Q: What does HSE06 give for Cd4ZnSe3STe [#5] (remark: doubtful: it includes the strain energy of another functional's geometry)?
A: The mixing enthalpy with respect to Imm2 Cd4ZnS4Te and Imm2 Cd4ZnSe4Te is 2.342 meV/atom.